Simulation summary

At the r2SCAN+rVV10 level, a Pca2_1 HfO₂ (001) slab in vacuum (6 cation layers) (26 Å² surface cell, each face with 1 O replaced at 2 F per O, polar along [001], faces identified by polarization as cut) (remark: not checked against measurements; the film left that phase as it relaxed, and what it became depends on the search; rough, as the bare film leaves this phase) shows an energy change from the bare film (per O replaced by 2 F, taking up HF and giving off H2O, negative if favorable) of -2.674 eV.